Simulation summary

Se6SnTa2 [C2/m], freestanding sheet, 2-layer stack by DFT (LDA) => calculated Eg 0.0 eV
MgZn5O6 [Cm], Ag substituting for Zn (site 5 of 5), 1 in 15 by DFT-r2SCAN => lattice parameter a 11.88 Å, b lattice parameter 3.258 Å, unit-cell parameter c 7.693 Å, mean dopant–neighbour distance over the 4 closest atoms 2.215 Å, relative variation of the volume per atom 1.611 %
NbO10Ta3 [Amm2], neutral V_Ta (site 1 of 3), supercell size: 28 atoms by DFT-PBE => net spin magnetic moment per cell 5 Bohr magnetons
Ag3In [P-3m1], (10-10) facet, 5.2 Å thick by rev-vdW-DF2 (remark: doubtful) => electronic density of states near the Fermi level (within about 0.2 eV) 0.367 states/eV per atom